{"formula": "amorphous Si2N2O surface with 1.7 NH2/nm², 3.4 OH/nm² and 3.4 NH/nm²", "case": "etch step (*N)(*O)2SiF + HCl(g) → (*O)2SiClF···*NH (HCl adding across the Si-N back bond), at the Si that starts bonded to F at 1.59, O at 1.62, O at 1.62 and N at 1.70 Å, 1.18 nm² cell", "xc": "r2SCAN+rVV10", "remark": "not checked against measurements; one patch of a glass that a learned potential made; one site of one small amorphous model; the surface is metastable, as it has a lower form", "net energy change from non-interacting reactants to product at the preferred site among those tested [eV]": -0.32}
{"formula": "amorphous In-Ga-Zn oxide (In:Ga:Zn = 3:2:1)", "case": "O atom (bonded to 2 In and 1 Zn; 2.95 Å from the defect) at an O vacancy holding one H (charge +1; as H on metal; the missing O was bonded to 3 In; nearest metals In at 2.0 Å, In at 2.5 Å, In at 3.2 Å, In at 3.3 Å and Ga at 3.5 Å)", "xc": "HSE06 on r2SCAN geometries", "remark": "such values missed their lab check; a learned potential made the glass", "¹⁷O quadrupolar coupling constant C_Q [MHz]": 4.64}
{"formula": "zinc-blende ZnSe", "sg": "F-43m", "case": "Al on Zn's site next to In on Zn's site, charge 0", "xc": "DFT (r2SCAN)", "remark": "such values missed their lab check, which had only other elements", "initial-state Se 3d BE shift vs. pristine bulk (one atom, 4.6 Å from defect center) [eV]": 0.17, "initial-state Zn 2p BE shift vs. pristine bulk (one atom, 4.7 Å from defect center) [eV]": 0.11, "initial-state Zn 2p core-level binding-energy shift relative to the perfect crystal, averaged over 2 atoms 5.0 Å from the defect center [eV]": -0.14, "initial-state Zn 2p BE shift vs. pristine bulk (one atom, 5.4 Å from defect center) [eV]": -0.14}
{"formula": "amorphous InGaZnO_x (In/Ga/Zn molar ratio 2/3/1)", "case": "Ga atom (bonded to 5 O; 2.87 Å from the defect) at interstitial H (charge +1; as a hydroxyl; nearest metals Ga at 2.5 Å, In at 2.6 Å, Ga at 2.7 Å, In at 2.9 Å and Ga at 2.9 Å)", "xc": "DFT (r2SCAN)", "remark": "such values missed their lab check; a learned potential made the glass", "⁷¹Ga quadrupole coupling constant (C_Q) [MHz]": -17.4, "ηQ": 0.47}